We ran rev-vdW-DF2 on a free-standing 2D crystal of As1 Ga1 Si1 Te1 (remark: doubtful) and found that its conduction band minimum below the vacuum level is 4.4 eV. When a free-standing 2D crystal of Mg1 O6 Si2 Sn1 is calculated with rev-vdW-DF2 (remark: doubtful), the conduction band minimum below the vacuum level is 1.6 eV. When a free-standing 2D crystal of Sc2 Se3 (two layers, parallel, Se over Se) is calculated with HSE06+D3, the conduction band minimum below the vacuum level is 4.7 eV. We ran mTASK on a sheet of SnGeTe2 (remark: doubtful) and found that its conduction band minimum below the vacuum level is 3.6 eV. We ran HSE06+D3 on a free-standing 2D crystal of F1 I2 La1 and found that its conduction band minimum below the vacuum level is 3.3 eV. We ran HSE06+D3 on a free-standing 2D crystal of Bi2 Po3 (two layers, turned 180°, Po over Po) and found that its conduction band minimum below the vacuum level is 4.4 eV. When a free-standing 2D crystal of Br1 Lu1 O1 (two layers, parallel, Br over O) is calculated with r2SCAN+D3(BJ), the conduction band minimum below the vacuum level is 3.2 eV. When a free-standing 2D crystal of At2 Pb1 (two layers, turned 180°, At over a deeper At) is calculated with r2SCAN+rVV10, the conduction band minimum below the vacuum level is 3.8 eV. When a sheet of Mn2Ga2Se5 (two layers, parallel, Se over Se) is calculated with HSE (remark: doubtful), the conduction band minimum below the vacuum level is 4.0 eV. We ran LDA on a free-standing 2D crystal of Ge1 P1 (two layers, turned 180°, P over Ge) (remark: doubtful) and found that its conduction band minimum below the vacuum level is 5.0 eV. When a free-standing 2D crystal of Ga1 Se1 (two layers, parallel, Se over Se) is calculated with HSE06+D3, the conduction band minimum below the vacuum level is 3.6 eV.